r²SCAN with HSE06 band edges run on tetragonal AgZnAsO4 (I-4), nitrogen atom occupying an oxygen lattice site finished: unpaired electrons (charge 0) = 1, unpaired electrons (charge -1) = 0.00
r²SCAN with HSE06 band edges run on γ-Mg2GeO4, antimony atom occupying a germanium lattice site finished: unpaired electrons (charge +1) = 0.00, unpaired electrons (charge 0) = 1, unpaired electrons (charge -1) = 0.00
r²SCAN with HSE06 band edges run on orthorhombic FeSi2, carbon atom occupying a silicon lattice site, site 16g at 0.13 0.04 0.73 finished: unpaired electrons (charge +1) = 1, unpaired electrons (charge 0) = 0.00, unpaired electrons (charge -1) = 1
r²SCAN+rVV10 with HSE06 band edges run on trigonal WSeS (P-3m1), tungsten vacancy defect finished: unpaired electrons (charge 0) = 0.00, unpaired electrons (charge -1) = 1, unpaired electrons (charge -2) = 0.00, unpaired electrons (charge -3) = 1
r²SCAN with HSE06 band edges run on tetragonal BaLa2ZnS5 (I4/mcm), nitrogen atom occupying a sulfur lattice site, site 16l at 0.15 0.65 0.36 finished: unpaired electrons (charge +2) = 1, unpaired electrons (charge +1) = 0.00, unpaired electrons (charge -1) = 0.00
r²SCAN with HSE06 band edges run on orthorhombic LuBiO3 (Pnma), nitrogen atom occupying an oxygen lattice site, site 8d at 0.18 0.56 0.67 (remark: further charges may be stable) finished: unpaired electrons (charge +3) = 0.00, unpaired electrons (charge +1) = 0.00, unpaired electrons (charge 0) = 1, unpaired electrons (charge -1) = 0.00
r²SCAN with HSE06 band edges run on orthorhombic MgTa2O6 (Pbcn), interstitial hydrogen atom finished: unpaired electrons (charge +1) = 0.00, unpaired electrons (charge 0) = 1, unpaired electrons (charge -1) = 0.00
r²SCAN+rVV10 with HSE06 band edges run on trigonal Sc2CF2 (P-3m1), boron atom occupying a carbon lattice site finished: unpaired electrons (charge +1) = 2, unpaired electrons (charge 0) = 1, unpaired electrons (charge -1) = 0.00
r²SCAN+rVV10 with HSE06 band edges run on orthorhombic Ba2OSe (Pmn2_1), selenium vacancy defect (remark: further charges may be stable) finished: unpaired electrons (charge +2) = 0.00, unpaired electrons (charge +1) = 1, unpaired electrons (charge 0) = 0.00
r²SCAN with HSE06 band edges run on rhombohedral Ba2MgB6O12 (R-3), potassium atom occupying a barium lattice site (remark: further charges may be stable) finished: unpaired electrons (charge 0) = 1, unpaired electrons (charge -1) = 0.00
r²SCAN with HSE06 band edges run on rhombohedral MgZnSeS (R3m), magnesium vacancy defect finished: unpaired electrons (charge +2) = 0.00, unpaired electrons (charge -1) = 1, unpaired electrons (charge -2) = 0.00
r²SCAN+rVV10 with HSE06 band edges run on tetragonal GaAlSb2 (I-42d), antisite antimony on the aluminum sublattice (remark: further charges may be stable) finished: unpaired electrons (charge +2) = 0.00, unpaired electrons (charge +1) = 1, unpaired electrons (charge 0) = 0.00, unpaired electrons (charge -2) = 0.00
r²SCAN with HSE06 band edges run on Hf7ZrO16 (P1), F on O's site, site 1a at 0.19 0.55 0.4 finished: unpaired electrons (charge +1) = 0.00, unpaired electrons (charge 0) = 1, unpaired electrons (charge -1) = 0.00
r²SCAN+rVV10 with HSE06 band edges run on monoclinic Ba2P2S6 (P2_1/c), bromine atom occupying a sulfur lattice site, site 4e at 0.31 0.53 0.25 finished: unpaired electrons (charge +1) = 0.00, unpaired electrons (charge 0) = 1, unpaired electrons (charge -1) = 0.00
r²SCAN with HSE06 band edges run on MgHgO2 (R-3m), Mg vacancy (remark: further charges may be stable) finished: unpaired electrons (charge 0) = 2, unpaired electrons (charge -1) = 1, unpaired electrons (charge -2) = 0.00
r²SCAN with HSE06 band edges run on cubic ZnBe3Se4 (P-43m), antisite zinc on the selenium sublattice finished: unpaired electrons (charge +2) = 0.00, unpaired electrons (charge +1) = 1, unpaired electrons (charge 0) = 0.00, unpaired electrons (charge -1) = 1, unpaired electrons (charge -2) = 0.00